Q: What does r²SCAN give for Cu3Zn2O5 (C2)?
A: The largest local moment is 0.59 Bohr magnetons, the magnetisation μ$_{0M}$ is 0.00 T and the FM stabilisation energy against the most favourable competing order is -49 meV per magnetic atom.